hexagonal PdS in P63/mmc, (0001) plane strained biaxially by +1% by PBEsol (remark: doubtful) => ⟨v_F⟩ 3.650 10⁵ m/s
tetragonal ZnPr2Si in P4/mmm by LDA => ⟨v_F⟩ 0.516 10⁵ m/s, near-E_F spin polarization 86.69 %, maximum local spin moment 2.017 μ_B